1. 4H-SiC, Vac_C-Si_C, 4H polytype, charge -1, spin 1/2, on the quasi-cubic site of C and the quasi-cubic site of C, about C1 symmetry, nucleus: C with 4 Si at 1.87 to 1.96 Å, 4.64 Å from the atom with the most spin, mean of 2 alike: hybrid DFT (HSE06) isotropic ¹³C hyperfine coupling constant 55.2 MHz, dipolar part of the ¹³C hyperfine interaction, (A∥ − A_iso)/2 4.66 MHz, site spin magnetisation (Voronoi-cell integration) 0.062 electrons, site-projected net spin of s character (PAW sphere) 0.008 electrons, l = 1 component of the spin population in the atom's PAW sphere 0.025 electrons